Calculated properties

AgSbS2 (space group C2) by r²SCAN → minimum directional electron effective mass 0.13 m_e, effective electron mass mn* in the direction of largest mass 5.59 m_e, electron density-of-states effective mass 1.60 m_e, energy separation to the next conduction band at the CBM 0.55 eV, closest approach in energy of the next band to the lowest conduction band in the vicinity of the CBM 0.29 eV, energy of the lowest opposite-spin conduction state above the conduction band minimum 0.00 eV
TaNbSe2Cl2 (space group Pmn21) by r²SCAN → minimum directional electron effective mass 0.80 m_e, effective electron mass mn* in the direction of largest mass 1.04 m_e, electron density-of-states effective mass 2.34 m_e, energy separation to the next conduction band at the CBM 0.12 eV, closest approach in energy of the next band to the lowest conduction band in the vicinity of the CBM 0.00 eV, hole effective mass in the lightest direction 0.57 m_e
AgNO3·H2O (space group C2, #5) by r2SCAN+rVV10 → minimum directional electron effective mass 0.54 m_e, effective electron mass mn* in the direction of largest mass 8.92 m_e, electron density-of-states effective mass 1.44 m_e, energy separation to the next conduction band at the CBM 0.75 eV, closest approach in energy of the next band to the lowest conduction band in the vicinity of the CBM 0.69 eV, hole effective mass in the lightest direction 2.13 m_e
Ga3AsS2 (space group P3m1, #156) by r²SCAN → minimum directional electron effective mass 0.19 m_e, effective electron mass mn* in the direction of largest mass 0.23 m_e, electron density-of-states effective mass 0.19 m_e, energy separation to the next conduction band at the CBM 1.30 eV, closest approach in energy of the next band to the lowest conduction band in the vicinity of the CBM 1.22 eV, hole effective mass in the lightest direction 0.36 m_e
In6Te5Se4 (space group P31m) by GGA-PBE → minimum directional electron effective mass 0.11 m_e, effective electron mass mn* in the direction of largest mass 0.16 m_e, electron density-of-states effective mass 0.12 m_e, energy separation to the next conduction band at the CBM 1.20 eV, closest approach in energy of the next band to the lowest conduction band in the vicinity of the CBM 1.07 eV, hole effective mass in the lightest direction 1.00 m_e
ReAlSi (space group Fmm2, #42) by r²SCAN → minimum directional electron effective mass 0.29 m_e, effective electron mass mn* in the direction of largest mass 0.85 m_e, electron density-of-states effective mass 1.49 m_e, energy separation to the next conduction band at the CBM 0.53 eV, closest approach in energy of the next band to the lowest conduction band in the vicinity of the CBM 0.02 eV, hole effective mass in the lightest direction 0.20 m_e